DFT results

## Cd3SSe3Zn in Cm, #8, (010) surface, slab thickness = 4.2 Å
DFT (PBEsol) results
electron affinity: 3.66 eV

## hexagonal gallium(II) sulfide, 2D form, 4L
PBE0@PBE results
electron affinity: 3.43 eV

## AlSb (aluminum antimonide), slab cut parallel to the (110) plane, ca. 9 Å thick
r2SCAN meta-GGA results
electron affinity: 4.09 eV

## Al2NP in P3m1, #156, (11-20) surface, slab thickness = 5.2 Å
DFT (PBE) results
electron affinity: 3.96 eV

## WSeTe in Pnma, sheet, 1 layer
DFT-LDA results
electron affinity: 3.69 eV

## alpha-cristobalite SiO2 in P41212, (100) surface, 5.1 Å film
HSE06 hybrid DFT results
electron affinity: 2.46 eV
experiment: SiO2 (amorphous): electron affinity 0.9 eV (298 K)

## CGe2Si3 in P3m1, #156, (11-20) surface, slab thickness = 3.6 Å
DFT (PBE) results
electron affinity: 4.35 eV

## tetragonal YOF in P4/nmm, (100) surface, 5.7 Å film
DFT-LDA results
electron affinity: 1.61 eV

## ordered PbS0.5Se0.5 in P4/nmm, #129, (100) surface, slab thickness = 8.6 Å
DFT (PBE) results
electron affinity: 3.37 eV

## zinc-blende GaSb in F-43m, (110) surface, 11.0 Å film
revPBE results
electron affinity: 3.77 eV
experiment: electron affinity 4.06 eV (single crystal, (110) face, photoelectric threshold minus gap)

## InN3ScY in Imm2, #44, (010) surface, slab thickness = 7.1 Å
DFT (PBE) results
electron affinity: 2.66 eV

## SSeZr, 2D form
HSE06 hybrid DFT results
remark: doubtful
electron affinity: 4.87 eV

## BiI6Sb, 2D form
DFT (PBE) results
electron affinity: 4.03 eV

## ordered CdSe0.6Te0.4 in Imm2, #44, (100) surface, slab thickness = 6.8 Å
DFT (PBE) results
electron affinity: 4.05 eV

## InN3Sc2, slab cut parallel to the (001) plane, roughly 10 Å in thickness, corresponding to a {110} face of the cubic parent
r2SCAN meta-GGA results
electron affinity: 2.85 eV

## GeSi5 in Imm2, #44, (100) surface, 7.8 Å slab, dangling bonds saturated with H
SCAN results
electron affinity: 3.46 eV